Calculated properties

compound & case & functional & remark & result \\
\hline
H_i defect in amorphous In-Ga oxide, cation ratio In:Ga = 1:2 & mean over 6 sites with 2 In around the site, Fermi level at the conduction band minimum, against ½H2 & HSE06 hybrid DFT & a learned potential made the glass; not checked against measurements & formation energy in charge state -1 (hydride configurations only for charge -1) 0.94 eV \\
Cl + Tc system (two neutral atoms in free space) & lowest state found, referenced to the free atoms & scalar-relativistic r2SCAN & not checked against measurements & two-body interaction energy at 0.25 Å separation 7901.7 eV; two-body interaction energy at 0.3 Å separation 5214.0 eV; two-body interaction energy at 0.35 Å separation 3634.3 eV; two-body interaction energy at 0.4 Å separation 2546.0 eV; two-body interaction energy at 0.45 Å separation 1814.4 eV; two-body interaction energy at 0.5 Å separation 1332.1 eV \\